Compound & System & Functional & Remark & Gallium-69 contact hyperfine constant [MHz] & ⁶⁹Ga anisotropic hyperfine parameter b (A∥ = a + 2b) [MHz] \\
\hline
wurtzite GaN & substitutional Fe on the Ga site complexed with substitutional Sn on the Ga site, charge +1, spin 5/2, about Cs symmetry, nucleus: Ga with 4 N at 1.94 to 1.95 Å, 3.19 Å from the atom with the most spin, mean of 2 alike & PBEsol on HSE06 geometries & the isotropic part lacks core polarization & 9.43 & 1.22 \\
monoclinic Ga$_{2}$O$_{3}$ & substitutional C on the O site complexed with interstitial Li, charge 0, spin 1/2, on the O site with 4 Ga at a mean 2.01 Å, about C1 symmetry, nucleus: Ga with 5 O at 1.95 to 2.17 Å and 1 C at 2.05 Å, 2.05 Å from the atom with the most spin & r2SCAN on HSE06 geometries & this charge is never the stable one; the isotropic part lacks core polarization; in a test radical the isotropic part was over 25% off the all-electron value & 60.7 & 10.5 \\
zinc blende GaAs & substitutional Si on the As site complexed with an As vacancy defect, charge +1, spin 1/2, about Cs symmetry, nucleus: Ga with 4 As at 2.45 to 2.47 Å, 4.02 Å from the atom with the most spin, mean of 2 alike & PBEsol on HSE06 geometries & this charge is never the stable one; the isotropic part lacks core polarization & 41.5 & 3.55 \\